Computed values

According to vdW-DF2, H2O adsorbed on bare TiN(111), ending in Ti (coverage 1.08 per nm², intact) (remark: at best metastable, as a reacted form is lower in r2SCAN+rVV10) has a shortest O(adsorbate)-Ti(surface) bond length of 2.25 Å.